First-principles data

According to HSE06 hybrid DFT, Bi<sub>2</sub>Sn<sub>3</sub>Te<sub>2</sub>S<sub>4</sub> in R-3m, no. 166 has a calculated layer band gap of 0.55 eV.

According to HSE06 hybrid DFT, ZrSe2 in P-3m1 has a calculated layer band gap of 1.18 eV.

At the HSE06 hybrid DFT level, In<sub>2</sub>HfF<sub>6</sub> in C2/m, no. 12 shows a calculated layer band gap of 4.53 eV.

At the HSE06 hybrid DFT level, Re3Se4Cl in P-1 shows a calculated layer band gap of 1.91 eV.

According to HSE06 hybrid DFT, AuInSe<sub>2</sub> in P-1, no. 2 has a calculated layer band gap of 2.12 eV.

According to r²SCAN+rVV10, Nd<sub>2</sub>(C<sub>3</sub>H<sub>2</sub>O<sub>6</sub>)<sub>3</sub>·6H<sub>2</sub>O in R32, no. 155 (remark: 4f levels left out) has a calculated layer band gap of 4.62 eV and a calculated layer least direct gap of 4.66 eV.

At the HSE06 hybrid DFT level, Bi<sub>2</sub>SnS<sub>4</sub> in R-3m, no. 166 shows a calculated layer band gap of 1.18 eV.

According to r²SCAN+rVV10, NaSn(HPO4)F in Pnma has a calculated layer band gap of 4.22 eV, a calculated layer least direct gap of 4.58 eV and a calculated layer band gap with spin-orbit coupling of 4.20 eV.

At the r²SCAN+rVV10 level, SbAs<sub>2</sub>P in Pm, no. 6 shows a calculated layer band gap of 0.92 eV, a calculated layer least direct gap of 1.05 eV and a calculated layer band gap with spin-orbit coupling of 0.86 eV.

At the HSE06 hybrid DFT level, SbAsSe<sub>3</sub> in P2<sub>1</sub>/m, no. 11 shows a calculated layer band gap of 1.02 eV.

According to HSE06 hybrid DFT, Au(O<sub>2</sub>)F in C222<sub>1</sub>, no. 20 has a calculated layer band gap of 2.34 eV.

At the HSE06 hybrid DFT level, ScPuBr4 in P-1 shows a calculated layer band gap of 0.82 eV.

At the HSE06 hybrid DFT level, LiInCl<sub>4</sub> in C2/m, no. 12 shows a calculated layer band gap of 5.02 eV.

According to HSE06 hybrid DFT, palladium iodate in Pbca, no. 61 has a calculated layer band gap of 2.86 eV.

At the HSE06 hybrid DFT level, SnGe2As3 in C2/m shows a calculated layer band gap of 1.81 eV.

According to r²SCAN+rVV10, TaNTe in R-3m, no. 166 has a calculated layer band gap of 0.00 eV.

At the HSE06 hybrid DFT level, GeAs2Te4 in R-3m shows a calculated layer band gap of 0.78 eV.

According to HSE06 hybrid DFT, silicon phosphide in Cmc2<sub>1</sub>, no. 36 has a calculated layer band gap of 2.59 eV.

At the HSE06 hybrid DFT level, MgCd<sub>2</sub>Br<sub>6</sub> in C2/m, no. 12 shows a calculated layer band gap of 4.70 eV.

At the HSE06 hybrid DFT level, Ce<sub>2</sub>NiSiI<sub>2</sub> in P3m1, no. 156 shows a calculated layer band gap of 0.42 eV.

According to HSE06 hybrid DFT, LaHBr<sub>2</sub> in P6<sub>3</sub>/mmc, no. 194 has a calculated layer band gap of 5.16 eV.

At the HSE06 hybrid DFT level, ordered SnI<sub>0.5</sub>Br<sub>1.5</sub> in C2/m, no. 12 shows a calculated layer band gap of 2.90 eV.

According to HSE06 hybrid DFT, triniobium octabromide in P-3m1, no. 164 has a calculated layer band gap of 1.20 eV.

According to HSE06 hybrid DFT, ordered PtTe<sub>1.5</sub>S<sub>0.5</sub> in C2/m, no. 12 has a calculated layer band gap of 0.80 eV.